Calculated properties

compound & symmetry & theory & net moment [μB per atom] \\
\hline
NbCo$_8$ & #139 & r2SCAN meta-GGA & 1.3 \\